1. Ba$_{2}$CoCuN [P4/mmm]: r2SCAN meta-GGA V/N 23.3 Å³ per atom
2. NiMn$_{3}$(PO$_{4}$)$_{4}$ [Pm]: r2SCAN+U V/N 11.1 Å³ per atom
3. SrUO$_{3}$ [Pnma]: r2SCAN+U V/N 16.1 Å³ per atom
4. CsFeTiSe$_{3}$ [P2$_{1}$/m]: r2SCAN+rVV10 V/N 25.9 Å³ per atom
5. BaSrAu [Pbca]: r2SCAN meta-GGA V/N 40.6 Å³ per atom
6. BaAuInSn$_{2}$ [I4mm]: r2SCAN meta-GGA V/N 28.4 Å³ per atom
7. Sc$_{8}$AgGa$_{2}$ [C2/m]: r2SCAN meta-GGA V/N 22.1 Å³ per atom
8. VRhIrPt [Pmmm]: r2SCAN meta-GGA V/N 14.0 Å³ per atom
9. Hf$_{2}$Ti$_{3}$Ge$_{4}$ [P2$_{1}$/c]: r2SCAN meta-GGA V/N 16.8 Å³ per atom
10. K2PdAs2Se6 [P-3]: r2SCAN+rVV10 V/N 26.7 Å³ per atom
11. Ni5Si3 [Cmmm]: r2SCAN meta-GGA V/N 10.7 Å³ per atom
12. C$_{24}$H$_{28}$B$_{2}$N$_{16}$O$_{2}$Sr [P-1]: r2SCAN+rVV10 V/N 10.4 Å³ per atom
13. La$_{2}$Ni$_{4}$Si$_{3}$P [P4mm]: r2SCAN meta-GGA V/N 16.0 Å³ per atom
14. VNiSb$_{2}$ [Pnma]: r2SCAN meta-GGA V/N 18.3 Å³ per atom
15. Li3Mg2US6 [C2/m, #12]: r2SCAN meta-GGA V/N 18.4 Å³ per atom
16. C15b Laves phase MgCu$_{4}$Sn: r2SCAN meta-GGA V/N 14.2 Å³ per atom
17. Mg$_{2}$CuZn [P4/mmm]: r2SCAN meta-GGA V/N 16.2 Å³ per atom
18. RbGdMnO$_{3}$ [Cmcm]: r2SCAN+U V/N 18.5 Å³ per atom
19. SrCaAuZn [Amm2]: r2SCAN meta-GGA V/N 28.0 Å³ per atom
20. Y$_{3}$Mg$_{3}$CuAuAl [P-6]: r2SCAN meta-GGA V/N 22.6 Å³ per atom
21. Y$_{2}$BiOsO$_{8}$ [Cmmm]: r2SCAN meta-GGA V/N 14.0 Å³ per atom
22. TaFeCoNi [Pmmm]: r2SCAN meta-GGA V/N 12.2 Å³ per atom
23. Ca$_{2}$Ni$_{12}$As$_{7}$ [P-6]: r2SCAN meta-GGA V/N 13.6 Å³ per atom
24. CaLaPtZn [Amm2]: r2SCAN meta-GGA V/N 25.3 Å³ per atom
25. Ba4AgN [P21/c]: r2SCAN meta-GGA V/N 43.5 Å³ per atom
26. Cs$_{6}$Rb$_{2}$Au$_{2}$O [C2/m]: r2SCAN meta-GGA V/N 64.9 Å³ per atom
27. C$_{12}$H$_{14}$O$_{2}$S [P2$_{1}$]: r2SCAN+rVV10 V/N 8.8 Å³ per atom
28. Li$_{2}$CaZrSe$_{4}$ [P2/m]: r2SCAN meta-GGA V/N 22.2 Å³ per atom
29. HfRh$_{6}$Ga$_{5}$ [Cmmm]: r2SCAN meta-GGA V/N 14.1 Å³ per atom
30. Ba$_{2}$RhF$_{8}$ [C2/m]: r2SCAN meta-GGA V/N 17.9 Å³ per atom
31. Ni2Mn3O8 [Pmn21]: r2SCAN+U V/N 10.0 Å³ per atom
32. TaMn$_{2}$Fe$_{5}$ [I4/mmm]: r2SCAN meta-GGA V/N 13.0 Å³ per atom